{"formula": "surface reaction CH₃CCH_ads → CH₃CC_ads + H_ads on Ti₅Si₃(0001), Si/Ti termination", "xc": "optB88-vdW//rev-vdW-DF2", "remark": "not checked against measurements; the program warned about an electronic state", "reaction energy (each species adsorbed separately) [eV]": -0.52}
{"formula": "nitrided SiO₂ on Si₀.₇₅Ge₀.₂₅(110) strained to silicon", "case": "Si atom (bonded to 1 O at 1.62 Å, 1 N at 1.75 Å and 2 Si at 2.30 to 2.39 Å; 1.8 Å from the defect's centre; 0.8 Å into the Si0.75Ge0.25 from the interface) at an N dangling bond (backed by two Si) (charge 0; spin moment 1 μB; 0.2 Å into the Si0.75Ge0.25 from the interface) in a stack", "xc": "HSE06", "remark": "one small model of the interface; the defect has rebonded away from its first site", "intrinsic-atomic-orbital (IAO) charge of Si (ground state) [e]": 0.92}
{"formula": "vacancy-compensated Gd-doped HfO₂ in the antipolar Pbca structure, 12.5% Gd on cation sites, 3.12% V_O on O sites", "case": "clamped to the polar phase's (001) plane at 0% biaxial strain, in its own lowest orientation, one quasi-random Hf28Gd4O62 cell", "xc": "PBEsol", "remark": "not checked against measurements", "shortest edge of the pseudocubic cell [Å]": 5.063, "middle edge of the pseudocubic cell [Å]": 5.108, "longest edge of the pseudocubic cell [Å]": 5.250}
{"formula": "(111)-oriented polar orthorhombic HfO₂ (space group Pca2_1) between short-circuited (0001)-oriented ruthenium electrodes", "case": "6 cation planes thick, hcp Ru strained to fit the film, abrupt single-domain model, polarization counted from cubic fluorite, with 1/2 N added for each outermost cation at its top interface, polarized away from the top interface", "xc": "LDA on r2SCAN+rVV10 geometries", "remark": "not checked against measurements", "out-of-plane electric field in the film (negative if it opposes the polarization) [MV/cm]": -1.1}